Calculated properties

crystal, space group, method, result
Hg3Ta2(SO4)F10, Fdd2, r²SCAN+rVV10, "b-axis hole mass mh,b 1.5 m_e; effective mass of holes in the a direction 2.0 m_e; hole mass parallel to the c-axis 8.3 m_e"
Cs2NaCrO4, P21, r²SCAN+U, "mh at 16° to the (100) plane normal 9.5 m_e; mh* (16° from c) 17 m_e; b-axis hole mass mh,b 40 m_e"
Tl3BiPu2S6, C2/m, r²SCAN+rVV10, "mh at 5° to the (100) plane normal 9.8 m_e; b-axis hole mass mh,b 34 m_e; mh* (5° from c) 40 m_e"
Cu2FeCl6, P-1, r²SCAN+U+rVV10, mh* (3° from a) 1.8 m_e; effective mass of holes at 18° to the ac-plane normal 30 m_e; hole eff. mass (19° from ab-plane normal) 50 m_e
PbZnMnF6, P-31c, r²SCAN+U, hole effective mass in the ab plane 4.0 m_e; hole mass parallel to the c-axis 4.2 m_e
Cs4B9Se9, P-1, r²SCAN+rVV10, hole mass 2° off [01−1] 0.98 m_e; hole mass 12° off [111] 2.0 m_e; hole mass 13° off [1−1−1] 4.9 m_e
Ba4CaCu2Cr4F28, C2, r²SCAN+U, "b-axis hole mass mh,b 44 m_e"
C10H12FeN6O2PdS4, P-1, r²SCAN+rVV10, hole mass 3° off [1−10] 0.54 m_e; hole eff. mass (4° from ab-plane normal) 0.88 m_e
Cs3Pb2(CO3)3I, C2/m, DFT (r2SCAN), "hole mass parallel to the c-axis 1.3 m_e; b-axis hole mass mh,b 2.6 m_e"
NaFe2Mo2O8(OH)·H2O, Cm, r²SCAN+U, "effective mass of holes in the a direction 9.9 m_e; b-axis hole mass mh,b 20 m_e"
CaTiN2, Pna21, DFT (r2SCAN), "b-axis hole mass mh,b 0.94 m_e; hole mass parallel to the c-axis 1.3 m_e; effective mass of holes in the a direction 1.3 m_e"
KMnPuS3, Cmcm, r²SCAN+rVV10, hole mass parallel to the c-axis 3.4 m_e; effective mass of holes in the a direction 44 m_e
Al2Si2O5(OH)4, Cc, r²SCAN+rVV10, "effective mass of holes in the a direction 3.8 m_e; b-axis hole mass mh,b 4.2 m_e"
Rb3PbCr2Br9, Cm, r²SCAN+U+rVV10, "hole mass 20° off [101] 0.81 m_e; m*h (∥ [10−1]) 1.9 m_e; b-axis hole mass mh,b 1.9 m_e"
C10H18CuN4O14P4, P-1, r²SCAN+rVV10, hole mass 19° off [1−1−1] 7.2 m_e; hole mass 10° off [01−1] 12 m_e
Ba5Si2N6, C2/m, DFT (r2SCAN), "hole mass 13° off [10−1] 0.85 m_e; b-axis hole mass mh,b 2.5 m_e; hole mass 24° off [101] 3.2 m_e"